First-principles data

Pd2MgSr in R-3m, rhombohedral was studied in DFT (PBEsol), where its C13 equals 21.41 GPa, its C33 equals 67.62 GPa, its C44 equals 18.81 GPa, its intraband plasma frequency ω_p (isotropic average) equals 4.953 eV, its in-plane Drude plasma frequency equals 5.486 eV and its c-axis unscreened plasma energy equals 3.660 eV. HfSnS2 in R-3m was studied in DFT (PBEsol), where its C13 equals 20.83 GPa, its C33 equals 156.2 GPa, its C44 equals 4.98 GPa, its intraband plasma frequency ω_p (isotropic average) equals 5.425 eV, its in-plane Drude plasma frequency equals 5.987 eV and its c-axis unscreened plasma energy equals 4.072 eV. Within HSE06 hybrid DFT, BiIn2Te in R-3m, rhombohedral is found to have a C13 of 38.13 GPa, a C33 of 69.33 GPa, a C44 of 24.87 GPa, a ν_H of 0.328, a v_L (polycrystal) of 3.049 km/s and an isotropic aggregate V_S of 1.542 km/s. Within DFT (PBEsol), IrV2C in R3m, rhombohedral is found to have a C13 of 173.2 GPa, a C33 of 582.3 GPa, a C44 of 139.2 GPa, an intraband plasma frequency ω_p (isotropic average) of 4.189 eV, an in-plane Drude plasma frequency of 4.682 eV and a c-axis unscreened plasma energy of 2.966 eV. Within DFT (PBEsol), Al3Ga3InP7 in R3m, rhombohedral is found to have a C13 of 43.01 GPa, a C33 of 164.0 GPa, a C44 of 40.18 GPa, a ν_H of 0.266, a Vickers hardness H_V from an empirical formula of 6.909 GPa and a v_L (polycrystal) of 6.387 km/s. Within DFT (PBEsol), GaAlMn2LaSi in P4mm, tetragonal is found to have a C13 of 57.33 GPa, a C33 of 156.4 GPa, a C44 of 36.02 GPa, a largest single-site spin moment (m_max) of 0.805 μ_B, a ν_H of 0.282 and a v_L (polycrystal) of 5.302 km/s. BeCdSe2 in I-42d, tetragonal was studied in DFT (PBEsol), where its C13 equals 51.34 GPa, its C33 equals 79.82 GPa, its C44 equals 38.41 GPa, its ν_H equals 0.303, its v_L (polycrystal) equals 4.402 km/s and its isotropic aggregate V_S equals 2.340 km/s. Within r2SCAN meta-GGA, BiInS2 in R3m, rhombohedral is found to have a C13 of 13.36 GPa, a C33 of 23.20 GPa, a C44 of 8.38 GPa, a ν_H of 0.279, a v_L (polycrystal) of 2.634 km/s and an isotropic aggregate V_S of 1.457 km/s.